Computed values

r2SCAN+rVV10 gives the (0001) surface of Ba3Mn2O8 (space group R-3m) an ionization potential (IP) of 3.01 eV. r²SCAN predicts that double perovskite ReInSr₂O₆(100) surface has an ionization potential (IP) of 3.63 eV. r²SCAN predicts that YLaO₃(111) surface (space group Ibca, orthorhombic) has an ionization potential (IP) of 5.08 eV. r²SCAN predicts that AlZn₂AgO₄(101) surface (space group I4̄2m, tetragonal) has an ionization potential (IP) of 5.80 eV.